Compound  Space group  System  Theory  Remark  Result
Ag₂CdSiSe₄  I4̄2m  Pt_Ag, 1 in every 8 substituted  DFT (r2SCAN)  -  lattice constant a 5.830 Å; lattice constant c 11.98 Å; mean distance from the doped site to its 4 nearest neighbours 2.493 Å; change in volume per atom -1.038 %
CdHg2ZnS4  P3m1  Bi substituting for Cd, 1 in 4  DFT (r2SCAN)  -  lattice constant a 4.104 Å; lattice constant c 13.68 Å; mean distance from the doped site to its 4 nearest neighbours 2.708 Å; change in volume per atom 3.095 %
In₅AlAs₃Sb₃  Pm  Cd_In (site 4 of 5), 1 in every 10 substituted  DFT (r2SCAN)  -  lattice constant a 7.671 Å; lattice constant b 4.405 Å; lattice constant c 10.87 Å; mean distance from the doped site to its 4 nearest neighbours 2.706 Å; change in volume per atom -0.339 %
Sr₃In₁₁  C2/m  La_Sr (12-fold site), 1 in every 6 substituted  DFT (PBEsol)  -  lattice constant a 12.28 Å; lattice constant b 14.07 Å; lattice constant c 4.802 Å; mean distance from the doped site to its 12 nearest neighbours 3.607 Å; change in volume per atom -1.083 %
A15 Nb3Ge  Pm-3n  Zn substituting for Ge, 1 in 8  DFT (r2SCAN)  -  lattice constant a 5.147 Å; mean distance from the doped site to its 12 nearest neighbours 2.900 Å; change in volume per atom 0.041 %
HfCrFeAl  F4̄3m  Ni_Fe, 1 in every 8 substituted  DFT (r2SCAN)  doubtful  lattice constant a 6.181 Å; mean distance from the doped site to its 8 nearest neighbours 2.678 Å; change in volume per atom 0.383 %
La₃Sn₄Bi  I4/mcm  Ge_Bi, 1 in every 4 substituted  DFT (r2SCAN)  -  lattice constant a 8.761 Å; lattice constant c 12.54 Å; mean distance from the doped site to its 6 nearest neighbours 3.098 Å; change in volume per atom -1.382 %
Sn₃Si₇  Imm2  -  DFT (r2SCAN)  -  lattice constant a 4.051 Å; lattice constant b 4.087 Å; lattice constant c 29.09 Å
MnCoAl₂  Fm3̄m  -  DFT (r2SCAN)  -  lattice constant a 5.891 Å
La₂Rh₃Zn  R3̄m  Cu_Zn, 1 in every 4 substituted  DFT (r2SCAN)  -  lattice constant a 5.691 Å; lattice constant c 12.05 Å; mean distance from the doped site to its 6 nearest neighbours 2.593 Å; change in volume per atom -0.730 %
CaAu₂Ge₂  I4/mmm  Al_Ge, 1 in every 10 substituted  DFT (r2SCAN)  -  lattice constant a 4.450 Å; lattice constant c 10.31 Å; mean distance from the doped site to its 5 nearest neighbours 2.514 Å; change in volume per atom -0.169 %
YZnGeN3  Cc  Ga substituting for Ge, 1 in 6  DFT (r2SCAN)  -  lattice constant a 10.36 Å; lattice constant b 5.914 Å; lattice constant c 5.186 Å; mean distance from the doped site to its 4 nearest neighbours 1.941 Å; change in volume per atom 0.156 %